Within GGA-PBE, O-site N (next to 2 Ca and 4 Cd) in CaCd5O6 [C2/m] (1 in every 12 substituted) is found to have a net spin magnetisation per cell of 1.023 μ_B and a highest spin magnetic moment among all atomic sites of 0.380 μ_B.